formula	symmetry	case	functional	remark	result
Ga2Al2PAs3	P3m1	Te substituting for As (next to 3 Al and 1 Ga), 16.7% Te	PBE+D3(BJ)	doubtful: the moment doesn't fit the electron count, so bands are partly filled on this k-mesh	total spin moment ms of the cell 0.656 Bohr magnetons; maximum spin magnetic moment on a single atom 0.373 Bohr magnetons
ScHf2ZrN	Cmcm	-	LDA (VWN)	-	calculated band gap 0.00 eV
CrB-type BaPb	Cmcm	(001) surface, 12.0 Å film	AM05	-	surface energy 0.55 J/m2
rhombohedral Ba1 Nb3 O6	R3m	substitutional tantalum on the niobium site (Ta_Nb), 1 of 9 replaced	vdW-DF-cx	doubtful: it includes the strain energy of another functional's geometry	ΔE_sub -0.07 eV